DFT results

We ran DFT (PBEsol) on orthorhombic WMoC(010) surface (Pna2_1, #33) (12.2 Å thin film) and found that its work function φ is 4.3 eV.

When a thin film exposing the (100) face of ordered Hf0.5Zr0.5Si (thickness ≈ 11 Å, indices referred to the ordered cell, Nb substituted for the outermost Zr) is calculated with DFT (PBE), the mean NN distance is 2.617 Å, the vertical distance between the top and bottom atoms is 9.035 Å and the separation between a replacement atom and the closest atom in the rest of the thin film is 2.572 Å.

We ran r2SCAN meta-GGA on orthorhombic Sr2PdO3(001) surface (Immm, #71) (6.4 Å thin film) and found that its mean NN distance is 2.214 Å, its slab thickness between the outermost nuclei is 4.116 Å and its minimum interatomic distance is 2.003 Å.

When a sheet of 2H-SnS2 (P-3m1) (1 layer) is calculated with PBE+D3(BJ), the cleavage energy Ecl is 0.3 J m-2.

When sudburyite (PdSb) (P6_3/mmc, #194) is calculated with DFT (PBE), the electronic DOS in a window of about ±0.2 eV centered on the Fermi energy is 0.474 states/eV per atom.

When an atomically thin sheet of ordered MoS1.5Te0.5 is calculated with HSE06 hybrid DFT, the computed bandgap energy is 2.0 eV.

When a Ga dopant on a Sn site in rhombohedral SnSbPS6 (R3, #146) (1/4 substitution) is calculated with r²SCAN+D3(BJ)-ATM (remark: doubtful), the total spin moment ms of the cell is 0.314 μB and the maximum atom-resolved spin moment is 0.015 μB.

We ran MACE-MPA-0 (machine-learned potential) on vacancy-ordered double perovskite Rb2SnBr6(111) surface (6.1 Å thin film) and found that its surface energy γ is 0.1 J m-2.